crystal & case & functional & remark & result \\
\hline
InGaZnO$_4$ in the amorphous state & Zn atom (bonded to 4 O; 3.72 Å from the defect) at an O vacancy holding one H (charge +1; as H on metal; the missing O was bonded to 2 In and 2 Zn; nearest metals In at 2.0 Å, Zn at 2.2 Å, Zn at 2.2 Å, In at 2.6 Å and Zn at 3.2 Å) & DFT-r2SCAN & such values missed their lab check; a learned potential made the glass; the sign means little, as η is near 1 & quadrupole coupling C_Q of ⁶⁷Zn 15.8 MHz; field-gradient asymmetry η 0.91 \\
amorphous 3:1:2 indium-gallium-zinc oxide & Zn atom (bonded to 6 O; 3.42 Å from the defect) at interstitial H (charge +1; as a hydroxyl; nearest metals Zn at 2.5 Å, In at 2.7 Å, Ga at 2.8 Å, Ga at 3.0 Å and In at 3.1 Å) & HSE06 on r²SCAN geometries & such values missed their lab check; a learned potential made the glass; the structure isn't a minimum in HSE06 & quadrupole coupling C_Q of ⁶⁷Zn 15.7 MHz \\
amorphous 1:3:2 indium-gallium-zinc oxide & Zn atom (with a share of the trapped electrons; neighbours O at 1.98, 2.02 and 2.10 Å; nearest metal Ga at 2.47 Å; 1.61 Å from the defect) at an O vacancy holding one H (charge -1; as H on metal; the missing O was bonded to 1 Ga and 3 Zn; nearest metals Ga at 1.6 Å, Zn at 1.6 Å, Ga at 2.0 Å, Ga at 3.2 Å and Ga at 3.3 Å) & LAK on r²SCAN geometries & such values missed their lab check; a learned potential made the glass; it may ionize in a larger cell; metals trap two of the electrons, and in HSE06 such forms are almost never as stable as charge +1 & quadrupole coupling C_Q of ⁶⁷Zn 26.0 MHz; field-gradient asymmetry η 0.23 \\
amorphous ternary oxide containing indium and zinc in a mole ratio of 1 to 1 & Zn atom (bonded to 4 O at 1.87 to 2.09 Å), defect-free, quenched sample 4 & LAK on r²SCAN geometries & such values missed their lab check; a learned potential made the glass & quadrupole coupling C_Q of ⁶⁷Zn 29.1 MHz \\